We ran RPBE//r2SCAN+rVV10 on the etch step (*O)SiF3 + NH3(g) → *OH + SiF3(NH2)(g) (NH3 breaking the last Si-O back bond; once the site has reacted with 1 HF) on hydroxylated α-quartz SiO$_{2}$(0001) (9.7 geminal silanols/nm²) (1.44 nm² cell) (remark: not checked against measurements) and found that its initial-state adsorption energy E$_{ad}$ (negative for binding) is -0.51 eV, its reaction energy from separated reactants to separated products is 0.02 eV, its reaction energy ΔE at the most favourable site found (isolated reactants to isolated products) is -0.35 eV and its ΔE (separated reactants → adsorbed products) is -0.21 eV. When the etch step (*Si)GeH(OH)2 + H2O(g) → *SiH + GeH(OH)3(g) (H2O breaking the last Ge-Si back bond) on Si(111):H with one H per top Si (1.15 nm² cell) is calculated with ωB97M-V//r2SCAN+rVV10 (remark: not checked against measurements), the binding energy of the reactant on the surface before reaction (negative if bound) is -0.38 eV, the reaction energy from the separated reactants to the separated products is 0.12 eV, the ΔE$_{rxn}$ (separated reactants → adsorbed products, before desorption) is -0.13 eV and the desorption energy of the gaseous reaction product is 0.24 eV. We ran r2SCAN+rVV10 on the reaction H(g) + Cl* → HCl(g) (abstraction by a radical) at a surface Si atom on Cl-covered Si(001)-2×1, with one Ge atom just under the site (2.36 nm² cell) (remark: not checked against measurements) and found that its pre-reaction adsorption energy, negative when bound is -0.05 eV, its reaction energy from separated reactants to separated products is -0.35 eV, its ΔE$_{rxn}$ from the separated reactants to the adsorbed products, prior to desorption is -0.55 eV and its energy cost of desorbing the gaseous product from the surface is 0.19 eV. When the reaction N-GaMe2* + NH2 → N-GaMe(CH2)* + NH3 (hydrogen abstraction by a radical; following N-H* + GaMe3 → N-GaMe2* + CH4; the grafted Ga is bonded to one N and one NH2 of the surface) on GaN(10-10), with one NH2 on each top Ga and one H on each top N (0.99 nm² cell) is calculated with RPBE//r2SCAN+rVV10 (remark: not checked against measurements; no other adsorption site was searched), the reactant E$_{ad}$ (negative for exothermic adsorption) is -0.02 eV. When the reaction O-H* + AlCl3 → O-AlCl2* + HCl (first ligand exchange) on a-HfO$_{2}$ surface, OH coverage 6.7 nm⁻² (1.19 nm² cell) is calculated with ωB97M-V//r2SCAN+rVV10 (remark: not checked against measurements; a more strongly bound state lies off this path; one patch of a glass that a learned potential made), the pre-reaction adsorption energy, negative when bound is -2.75 eV. When the reaction SiH4(g) → SiH3* + H* (dissociative adsorption; SiH3 goes to the Sn atom and H to the Ge atom) at neighbouring atoms of two dimers in one row (bare Ge and bare Sn) on clean Ge(001)-2×1 (2.56 nm² cell) is calculated with rev-vdW-DF2//r2SCAN+rVV10 (remark: not checked against measurements), the pre-reaction adsorption energy, negative when bound is -0.28 eV and the reaction energy from separated reactants to product is -0.62 eV. We ran RPBE//r2SCAN+rVV10 on the etch step NF3(g) → F (on 1 Mg) + NF2 (on 3 Mg and 1 O) (NF3 breaking its N-F bond) on bare MgO(100) slab (1.41 nm² cell) (remark: not checked against measurements) and found that its initial-state adsorption energy E$_{ad}$ (negative for binding) is 0.15 eV and its product energy relative to the separated reactants is -0.15 eV. When the ligand transfer O* + SF4 → O-SF3* + F*, which hands F to a top In atom (originally bonded to 5 O) on bare bixbyite-type In$_{2}$O$_{3}$(111) (1.78 nm² cell) is calculated with rev-vdW-DF2//r2SCAN+rVV10 (remark: not checked against measurements), the binding energy of the reactant on the surface before reaction (negative if bound) is -0.78 eV. We ran ωB97M-V//r2SCAN+rVV10 with a CCSD(T) cluster correction on the reaction H(g) + H* → H2(g) (abstraction by a radical) at a surface C atom at a step's edge on H-covered 4H-SiC(0001) surface with steps one bilayer high (2.62 nm² cell) (remark: not checked against measurements) and found that its pre-reaction adsorption energy, negative when bound is 0.01 eV, its reaction energy from separated reactants to separated products is -0.07 eV, its ΔE$_{rxn}$ from the separated reactants to the adsorbed products, prior to desorption is -0.14 eV and its energy cost of desorbing the gaseous product from the surface is 0.07 eV. We ran ωB97M-V//r2SCAN+rVV10 on the reaction O-H* + HfCl4 → O-HfCl3* + HCl (first ligand exchange) on hydroxylated m-ZrO$_{2}$(001) with 7.5 bridging OH groups per nm² (1.07 nm² cell) (remark: not checked against measurements) and found that its pre-reaction adsorption energy, negative when bound is -2.97 eV, its reaction energy from separated reactants to separated products is -1.76 eV, its reaction energy ΔE, separated reactants → separated products, at the most favorable site found is -2.31 eV, its ΔE$_{rxn}$ from the separated reactants to the adsorbed products, prior to desorption is -2.26 eV and its energy cost of desorbing the gaseous product from the surface is 0.50 eV. When the reaction BH3(g) → BH2* + H* (dissociative adsorption; BH2 goes to the Sn atom and H to the Si atom) at the two atoms of one dimer (bare Si and bare Sn) on 2×1-reconstructed clean Si(001) (2.36 nm² cell) is calculated with r2SCAN+rVV10 (remark: not checked against measurements), the pre-reaction adsorption energy, negative when bound is -1.64 eV and the reaction energy from separated reactants to product is -1.66 eV. When the etch step (*N)2(*NH)SiF + H2O(g) → (*N)(*NH)SiF(OH) + *NH (H2O breaking the Si-N back bond (to *N)) on β-Si3N4(0001) with 6.0 NH2 and 6.0 NH per nm² (1.50 nm² cell) is calculated with ωB97M-V//r2SCAN+rVV10 (remark: not checked against measurements), the binding energy of the reactant on the surface before reaction (negative if bound) is -0.42 eV, the reaction energy relative to the separated reactants is 0.37 eV and the energy of reaction at the most stable site found, referenced to the separated reactants is -0.05 eV. We ran HSE06-D3(BJ)//r2SCAN+rVV10 on the etch step *TiF + HF(g) → *TiF-F + H (on 1 O) (HF splitting its H-F bond; once the site has reacted with 1 HF) on bare tetragonal SrTiO3(001), TiO2-ended (1.21 nm² cell) (remark: not checked against measurements) and found that its binding energy of the reactant on the surface before reaction (negative if bound) is -0.94 eV. When the reaction SiH4(g) → SiH3* + H* (dissociative adsorption; SiH3 goes to the As atom and H to the Ga atom) at two top atoms that surface each other across a trough (bare Ga and bare As) on unpassivated clean GaAs(110) surface (1.35 nm² cell) is calculated with HSE06-D3(BJ)//r2SCAN+rVV10 (remark: not checked against measurements), the pre-reaction adsorption energy, negative when bound is -0.47 eV and the reaction energy from separated reactants to product is -0.42 eV. We ran ωB97M-V//r2SCAN+rVV10 on the ligand transfer F* + AlCl(CH3)2 → CH3* + AlFCl(CH3), which hands CH3 to a top Zr atom (originally bonded to 6 F; already with 2 CH3 in place of as many F) on β-ZrF$_{4}$ (100) surface (1.54 nm² cell) (remark: not checked against measurements) and found that its binding energy of the reactant on the surface before reaction (negative if bound) is -1.62 eV, its ΔE$_{rxn}$ (separated reactants → adsorbed products, before desorption) is 0.66 eV and its reaction energy from the separated reactants to the separated products, in the surface's lowest form found is 1.11 eV. We ran ωB97M-V//r2SCAN+rVV10 on the ligand transfer F* + HCl → Cl* + HF, which hands Cl to a top In atom (originally bonded to 6 F) on (01$\bar{1}$2)-oriented InF$_{3}$ surface (1.17 nm² cell) (remark: not checked against measurements) and found that its binding energy of the reactant on the surface before reaction (negative if bound) is -0.34 eV, its reaction energy from the separated reactants to the separated products is -0.33 eV, its ΔE$_{rxn}$ (separated reactants → adsorbed products, before desorption) is -0.94 eV and its desorption energy of the gaseous reaction product is 0.60 eV.